| Compound | Space group | Theory | V/N [Å^3/atom] |
|---|---|---|---|
| LiMg3Pt2Ga2 | P3m1 | r²SCAN | 17.2 |